Simulation summary

Task: estimate the r2SCAN result for orthorhombic Ag1 In1 S4 Sb1 (No. 74).
Answer: DOS within ~0.4 eV of E_F 0.307 states/eV per atom

Task: estimate the r2SCAN result for O incorporated on the N sublattice (site 1 of 4) in rhombohedral Hf2 N7 Ti5 (No. 166) (14.3% O doping).
Answer: DOS within ~0.4 eV of E_F 0.389 states/eV per atom

Q: What does LAK give for the (0 0 1) facet of cubic Ru1 Se1 Te1 (No. 198) (film thickness 9.2 Å)?
A: The VBM depth below vacuum is 4.9 eV.

Q: What does SevenNet-0 (machine-learned potential) give for the (1 1 0) facet of orthorhombic As2 Cr1 Mo1 (No. 26) (film thickness 8.7 Å)?
A: The specific surface energy is 0.8 J m-2.

Task: estimate the r2SCAN result for the (3 1 1) facet of cubic Sb1 Ti3 (No. 221) (film thickness 12.4 Å) (remark: doubtful: it includes the strain energy of another functional's geometry).
Answer: specific surface energy 1.7 J m-2

Q: What does HSE06+D3(BJ) give for an ultrathin sheet of hexagonal Se2 Sn1 Zn1 (No. 186) (1L nanosheet) (remark: doubtful)?
A: The EA is 4.8 eV.

Q: What does HSE12s give for the (1 1 0) facet of cubic Cd1 F6 Mg1 Rb2 (No. 225) (film thickness 9.0 Å) (remark: doubtful: it includes the strain energy of another functional's geometry)?
A: The specific surface energy is 0.8 J m-2.

Q: What does HSE06 give for monoclinic Al4 C5 Cl1 Ta2 Ti8 (No. 8) (far configuration) (remark: doubtful: it includes the strain energy of another functional's geometry)?
A: The pair association energy (negative favors association) is 0.332 eV.

Task: estimate the HSE06 result for orthorhombic Ga1 Y1 Zr2 (No. 63).
Answer: DOS within ~0.2 eV of E_F 0.888 states/eV per atom

Q: What does r2SCAN give for Au incorporated on the Al sublattice in orthorhombic Al1 Pd2 (No. 62) (substituted fraction x = 1/8)?
A: The DOS within ~0.4 eV of E_F is 0.351 states/eV per atom.

Q: What does r²SCAN+rVV10 give for the neutral Si vacancy in tetragonal Ca1 Fe1 Ni1 Si2 (No. 119) (vs. pure elements, 45 atoms/cell)?
A: The E_f is 2.6 eV.

Task: estimate the PBEsol result for Sc4Sb3AsO12 (R3m).
Answer: v_t (polycrystal) 2.671 km s⁻¹ and Θ_D (elastic) 365.8 K